Computed values

Pt3In (I4/mmm), +2.4% uniaxial strain along [110], other dimensions held
functional: HSE03
DOS within ~0.2 eV of EF: 0.644 states/eV per atom
average Fermi velocity: 4.518 10⁵ m/s
E(ε) − E(0): 7.588 meV/atom
σ_uniaxial (tensile > 0): 5.851 GPa

Y2ZnIn (Imm2)
functional: AM05
DOS within ~0.2 eV of EF: 0.841 states/eV per atom
average Fermi velocity: 2.815 10⁵ m/s

In4SiO8 (C2/m), using the Y4SiO8 cell parameters
functional: mBJ
remark: doubtful
reciprocal of the direction-averaged inverse hole effective mass: 5.451 mₑ

Pt3Co3Al2 (Pmmm)
functional: PET-OMat-S (machine-learned potential)
heat of formation: -0.47 eV atom⁻¹